(0001)-oriented β-Si3N4 with surface concentrations of 6.0 × 10¹⁴ NH2/cm² and 6.0 × 10¹⁴ NH/cm², surface N atom (bonded to 2 H and Si, and to Hf of the adsorbate; 0.2 Å above the adsorbate-free surface's top heavy atom) beside the adsorbed product of the step N-H* + Hf(OtBu)4 → N-Hf(OtBu)3* + tBuOH, coverage 0.67 per nm² | r2SCAN+rVV10 (remark: the product may have lower forms) | shortest N–H bond 1.01 Å | distance from N to its farthest bonded H neighbor 1.02 Å | d(N–Si) 1.76 Å | surface–adsorbate N–Hf bond length 2.61 Å